Computed values

crystal; space group; case; theory; result
Ca1 Cs2 Te2; Ibam; -; revTPSS; theoretical minimum direct band gap 2.817 eV
Br2 Cl4 Rb2 Ti1; I4/mmm; (001)-plane biaxial strain: +2.4%; r²SCAN+rVV10; mean atomic volume 28.7 Å³/atom
Ba2 Ca1 Sr1; Cmmm; -; r2SCAN meta-GGA; formation energy 0.03 eV atom⁻¹
Cd1 O6 V2; C2/m; same cell size and shape as ZnV2O6; HSE06 hybrid DFT; theoretical electronic band gap 3.95 eV